Calculated properties

BiPb2Tl3Se6 (C2/m, no. 12); r2SCAN+rVV10; bare plasma frequency ω_pl 3.42 eV; v_F,rms 5.32 ×10⁵ m/s; resistivity–mean free path product (ρλ) 23.6 ×10⁻¹⁶ Ω m²; lowest plasma frequency ω_p 3.34 eV; maximum plasma energy ħω_p 3.49 eV; ρλ along the most favorable axis 22.3 ×10⁻¹⁶ Ω m²
Zn3RhY4 (P4/mmm, no. 123); r2SCAN; bare plasma frequency ω_pl 4.19 eV; v_F,rms 4.62 ×10⁵ m/s; resistivity–mean free path product (ρλ) 13.6 ×10⁻¹⁶ Ω m²; lowest plasma frequency ω_p 3.36 eV; maximum plasma energy ħω_p 4.55 eV; ρλ along the most favorable axis 11.9 ×10⁻¹⁶ Ω m²
Al10Rh2Sr (Cmcm, no. 63); r2SCAN; bare plasma frequency ω_pl 2.77 eV; v_F,rms 5.73 ×10⁵ m/s; resistivity–mean free path product (ρλ) 38.4 ×10⁻¹⁶ Ω m²; lowest plasma frequency ω_p 2.61 eV; maximum plasma energy ħω_p 2.85 eV; ρλ along the most favorable axis 37.3 ×10⁻¹⁶ Ω m²
MnMo2B2 (P4/mbm, no. 127); r2SCAN; bare plasma frequency ω_pl 3.23 eV; v_F,rms 3.63 ×10⁵ m/s; resistivity–mean free path product (ρλ) 19.0 ×10⁻¹⁶ Ω m²; lowest plasma frequency ω_p 3.10 eV; maximum plasma energy ħω_p 3.30 eV; ρλ along the most favorable axis 17.9 ×10⁻¹⁶ Ω m²